Simulation summary

According to r²SCAN, RuNi2V5 (P4/mmm, #123) has a magnetic moment of 0.00 μ_B/atom. At the derived from HSE06, and from the study of self-trapping (r2SCAN, with the carrier's self-interaction removed), with any spin-orbit correction level, Bi16GeSi11O49 (P1, #1) shows a calculated energy gap, corrected for any spin-orbit coupling, minus the depth of the self-trapped hole (STH) state measured from the VBM of 1.57 eV.